Within r²SCAN, Co4FeGe (space group C2/m, monoclinic) is found to have a magnetic moment of 1.61 μB per atom. rock-salt LaN (space group Fm-3m, cubic) was studied in r²SCAN, where its magnetic moment equals 0.00 μB per atom. Within r²SCAN, HfN4Ti2 (space group P4_122, tetragonal) is found to have a magnetic moment of 0.00 μB per atom. Ca3O5Ru (space group P2_1, monoclinic) was studied in r²SCAN (remark: the magnetic order is undecided), where its magnetic moment equals 0.22 μB per atom. Within r²SCAN, ReCN (space group P-3m1) is found to have a magnetic moment of 0.00 μB per atom. CoK2O3 (space group Cmcm, orthorhombic) was studied in r²SCAN, where its magnetic moment equals 0.00 μB per atom. Within r²SCAN+rVV10, CoMoN3Sr (space group Cc, monoclinic) is found to have a magnetic moment of 0.00 μB per atom. CrCuPt3S5 (space group P1, triclinic) was studied in r²SCAN+rVV10 (remark: the magnetic order is undecided), where its magnetic moment equals 0.00 μB per atom. Y2MgO4 (space group Pbca) was studied in r²SCAN, where its magnetic moment equals 0.00 μB per atom. As2Cr2Cu (space group P4/nmm, tetragonal) was studied in r²SCAN+rVV10, where its magnetic moment equals 0.00 μB per atom. Within r²SCAN, BaLa3O3 (space group P4/nmm, tetragonal) (remark: the magnetic order is undecided) is found to have a magnetic moment of 0.00 μB per atom. Cd2Na2OTe2 (space group I4/mmm, tetragonal) was studied in r²SCAN, where its magnetic moment equals 0.00 μB per atom.